Simulation summary

* monoclinic CaCuF₄ [No. 14]: r²SCAN lowest ω_opt(Γ) (< 0 if imaginary) 39.05 cm-1
* Ta2O5 [Cmmm], at 9 GPa: r²SCAN lowest ω_opt(Γ) (< 0 if imaginary) -49.13 cm-1
* monoclinic ZrTiTa₄Mo₆ [No. 12], at 7.5 GPa: PBEsol lowest ω_opt(Γ) (< 0 if imaginary) 113.3 cm-1
* tetragonal BeHgS₂ [No. 115]: PBEsol lowest ω_opt(Γ) (< 0 if imaginary) 65.86 cm-1
* Ag4CuGaAs [P4/mmm]: PBEsol lowest ω_opt(Γ) (< 0 if imaginary) 72.11 cm-1
* tetragonal Pt₂Pd₃ [No. 139], +1.5% biaxial strain in the (110) plane: PBEsol lowest ω_opt(Γ) (< 0 if imaginary) 58.39 cm-1
* antifluorite Li₂Te, -1% biaxial strain in the (001) plane: r²SCAN lowest ω_opt(Γ) (< 0 if imaginary) 256.9 cm-1, one-third of the trace of the high-frequency dielectric tensor 4.577, static refractive index n(0) averaged over directions 2.139, double refraction (ne − no) 0.008
* tetragonal MgLu₂Al₇ [No. 115]: PET-OMat-S (machine-learned potential) lowest ω_opt(Γ) (< 0 if imaginary) 36.67 cm-1